Simulation summary

crystal  system  theory  remark  result
a-GaZnO (Ga:Zn = 5:1)  Ga atom (neighbours O at 1.82, 1.86 and 1.88 Å; H at 1.55 Å; nearest metal Ga at 3.14 Å; 1.55 Å from the defect) at an O vacancy holding one H (charge +1; as H on metal; the missing O was bonded to 3 Ga; nearest metals Ga at 1.8 Å, Ga at 2.3 Å, Ga at 3.1 Å, Zn at 3.1 Å and Ga at 3.5 Å)  r2SCAN ΔSCF  not checked against measurements; a learned potential made the glass; without the cell's charged background, about 0.2 eV higher per unit of positive charge  core-electron binding energy shift ΔCEBE of Ga 2p from the Ga mean in the defect-free film 0.20 eV
amorphous 3:2:1 indium-gallium-zinc oxide  Ga atom (neighbours O at 1.87, 1.93, 1.94 and 1.95 Å; H at 1.78 Å; nearest metal Ga at 3.02 Å; 1.78 Å from the defect) at an O vacancy holding two H (charge 0; as two H on metals; the missing O was bonded to 2 In, 1 Ga and 1 Zn; nearest metals Zn at 1.7 Å, Ga at 2.0 Å, In at 2.8 Å, In at 2.8 Å and In at 3.2 Å)  r2SCAN ΔSCF  not checked against measurements; a learned potential made the glass; includes a lasting rearrangement of the glass  core-electron binding energy shift ΔCEBE of Ga 2p from the Ga mean in the defect-free film -0.18 eV
cubic gallium arsenide  As–As complex (As(Ga)–As(Ga)), charge +2, atom: Ga with 4 As at 2.42 to 2.50 Å, 4.1 Å from the defect  HSE06 ΔSCF on r2SCAN geometries  such values missed their lab check, which had only other elements; one k-point can split like atoms by about 0.3 eV  Ga 2p core-level shift relative to the perfect crystal 0.64 eV
amorphous 1:4:1 indium-gallium-zinc oxide  Ga atom (with a share of the trapped electrons; neighbours O at 1.88, 1.93 and 2.01 Å; nearest metal Zn at 2.54 Å; 1.52 Å from the defect) at an O vacancy (charge 0; the missing O was bonded to 1 In, 2 Ga and 1 Zn; nearest metals Ga at 1.5 Å, Zn at 1.8 Å, In at 2.3 Å, Ga at 2.8 Å and Zn at 3.1 Å)  r2SCAN ΔSCF  not checked against measurements; a learned potential made the glass  core-electron binding energy shift ΔCEBE of Ga 2p from the Ga mean in the defect-free film -0.49 eV
GaN/SiO2 heterostructure formed on the polar surfaces of GaN  Ga atom (bonded to 3 N at 1.93 to 1.99 Å and 1 O at 1.96 Å; bonded to the added O; 0.8 Å into the GaN from the interface at the Ga face (0001) of GaN) at a Ga dangling bond (backed by three N) with added O (charge -1; 0.2 Å into the GaN from the interface at the Ga face (0001) of GaN) in a stack  HSE06 ΔSCF  atoms' shifts narrowly missed their lab check; one small model of the interface  Ga 2p BE shift vs. the same atom without the defect 0.13 eV
a-GaZnO (Ga:Zn = 2:1)  Ga atom (neighbours O at 1.94, 1.95, 1.99 and 2.06 Å; H at 1.61 Å; nearest metal Ga at 2.77 Å; 1.61 Å from the defect) at interstitial H (charge -1; as H on metal; nearest metals Ga at 1.6 Å, Zn at 2.1 Å, Ga at 2.3 Å, Ga at 2.9 Å and Ga at 3.1 Å)  HSE06 ΔSCF on r2SCAN geometries  not checked against measurements; a learned potential made the glass; usually not the lowest form at this charge; includes a lasting rearrangement of the glass; without the cell's charged background, about 0.2 eV higher per unit of positive charge  core-electron binding energy shift ΔCEBE of Ga 2p from the Ga mean in the defect-free film -0.61 eV
amorphous Ga-Zn oxide (Ga:Zn = 1:1)  Ga atom (neighbours O at 1.83, 1.84, 1.88 and 1.95 Å; nearest metal Zn at 3.08 Å; 2.71 Å from the defect) at an O vacancy (charge +2; the missing O was bonded to 2 Ga and 1 Zn; nearest metals Ga at 1.9 Å, Zn at 2.0 Å, Ga at 2.7 Å, Ga at 3.3 Å and Zn at 3.4 Å)  HSE06 ΔSCF on r2SCAN geometries  not checked against measurements; a learned potential made the glass; without the cell's charged background, about 0.2 eV higher per unit of positive charge  core-electron binding energy shift ΔCEBE of Ga 2p from the Ga mean in the defect-free film 0.79 eV
a-InGaO (In:Ga = 1:5)  Ga atom (neighbours O at 1.90, 1.91, 1.93 and 1.94 Å; H at 1.71 Å; nearest metal Ga at 2.84 Å; 1.71 Å from the defect) at an O vacancy with one H 2.9 Å away (charge -1; as H on metal; the missing O was bonded to 4 Ga; the metals nearest to the vacant site are Ga at 1.4 Å, Ga at 1.5 Å, Ga at 2.4 Å, Ga at 3.5 Å and Ga at 3.8 Å)  HSE06 ΔSCF on r2SCAN geometries  not checked against measurements; a learned potential made the glass; metals trap two of the electrons, and in HSE06 such forms are almost never as stable as charge +1; without the cell's charged background, about 0.2 eV higher per unit of positive charge  core-electron binding energy shift ΔCEBE of Ga 2p from the Ga mean in the defect-free film -0.20 eV
amorphous InGaZnO4 (cooled at 3 K/ps)  nearest metal to an H on metal at an O vacancy holding one H (charge -1; with two electrons trapped on metals)  LAK ΔSCF on r2SCAN geometries  not checked against measurements; a learned potential made the glass; without the cell's charged background, about 0.2 eV higher per unit of positive charge; most sites may ionize in a larger cell; some sites include a lasting rearrangement of the glass; most sites are probably less stable than at charge +1  Ga 2p ⟨ΔE_b⟩ over 7 Ga sites (zero at the mean Ga binding energy of the film without defects) -0.20 eV; lowest Ga 2p chemical shift from the mean gallium binding energy in the defect-free film (7 sites where the atom is gallium) -0.64 eV; XPS binding-energy shift of Ga 2p from the gallium average in the defect-free film (highest value among 7 sites where the probed atom is Ga) 0.14 eV
amorphous 1:3:2 indium-gallium-zinc oxide  Ga atom (neighbours O at 1.82, 1.84 and 1.86 Å; H at 1.60 Å; nearest metal Zn at 2.99 Å; 1.6 Å from the defect) at an O vacancy with one H 2.2 Å away (charge -1; as H on metal; the missing O was bonded to 3 Ga; the metals nearest to the vacant site are Ga at 1.6 Å, Ga at 1.6 Å, Ga at 2.5 Å, Ga at 3.2 Å and Ga at 3.3 Å)  LAK ΔSCF on r2SCAN geometries  not checked against measurements; a learned potential made the glass; metals trap two of the electrons, and in HSE06 such forms are almost never as stable as charge +1; without the cell's charged background, about 0.2 eV higher per unit of positive charge  core-electron binding energy shift ΔCEBE of Ga 2p from the Ga mean in the defect-free film -0.33 eV
amorphous 2:3:1 indium-gallium-zinc oxide  Ga atom (with a share of the trapped electrons; neighbours O at 1.84, 1.88 and 1.88 Å; nearest metal In at 2.51 Å; 3.6 Å from the defect) at interstitial H (charge -1; as a hydroxyl; nearest metals Zn at 2.3 Å, Zn at 2.4 Å, In at 2.6 Å, Ga at 2.6 Å and Ga at 2.7 Å)  HSE06 ΔSCF on r2SCAN geometries  not checked against measurements; a learned potential made the glass; metals trap two of the electrons, and in HSE06 such forms are almost never as stable as charge +1; includes a lasting rearrangement of the glass; without the cell's charged background, about 0.2 eV higher per unit of positive charge  core-electron binding energy shift ΔCEBE of Ga 2p from the Ga mean in the defect-free film -0.75 eV
a-InGaO (In:Ga = 1:1)  Ga atom (with a share of the trapped electrons; neighbours O at 1.89, 1.91, 2.06 and 2.08 Å; nearest metal In at 2.75 Å; 1.75 Å from the defect) at an O vacancy (charge 0; the missing O was bonded to 1 In and 2 Ga; nearest metals In at 1.5 Å, Ga at 1.8 Å, Ga at 2.5 Å, Ga at 3.0 Å and Ga at 3.6 Å)  LAK ΔSCF on r2SCAN geometries  not checked against measurements; a learned potential made the glass  core-electron binding energy shift ΔCEBE of Ga 2p from the Ga mean in the defect-free film -0.39 eV
amorphous In-Ga-Zn oxide (In:Ga:Zn = 2:1:2)  Ga atom (with a share of the trapped electrons; neighbours O at 1.92, 1.94 and 2.01 Å; nearest metal Zn at 2.49 Å; 1.58 Å from the defect) at an O vacancy (charge 0; the missing O was bonded to 2 In, 1 Ga and 1 Zn; nearest metals Zn at 1.5 Å, Ga at 1.6 Å, In at 2.7 Å, In at 2.7 Å and Zn at 3.2 Å)  r2SCAN ΔSCF  not checked against measurements; a learned potential made the glass  core-electron binding energy shift ΔCEBE of Ga 2p from the Ga mean in the defect-free film -0.27 eV
Ga2O3 (amorphous)  Ga atom (neighbours O at 1.86, 1.96, 1.98 and 2.14 Å; H at 1.62 Å; nearest metal Ga at 3.07 Å; 1.62 Å from the defect) at interstitial H (charge -1; as H on metal; nearest metals Ga at 1.6 Å, Ga at 1.9 Å, Ga at 2.9 Å, Ga at 3.0 Å and Ga at 3.4 Å)  LAK ΔSCF on r2SCAN geometries  not checked against measurements; a learned potential made the glass; usually not the lowest form at this charge; includes a lasting rearrangement of the glass; without the cell's charged background, about 0.2 eV higher per unit of positive charge  core-electron binding energy shift ΔCEBE of Ga 2p from the Ga mean in the defect-free film -0.32 eV
amorphous 2:1:3 indium-gallium-zinc oxide  nearest metal to an H on metal at an O vacancy holding one H (charge +1)  HSE06 ΔSCF on r2SCAN geometries  not checked against measurements; a learned potential made the glass; without the cell's charged background, about 0.2 eV higher per unit of positive charge  Ga 2p ⟨ΔE_b⟩ over 4 Ga sites (zero at the mean Ga binding energy of the film without defects) 0.23 eV; lowest Ga 2p chemical shift from the mean gallium binding energy in the defect-free film (4 sites where the atom is gallium) 0.07 eV; XPS binding-energy shift of Ga 2p from the gallium average in the defect-free film (highest value among 4 sites where the probed atom is Ga) 0.37 eV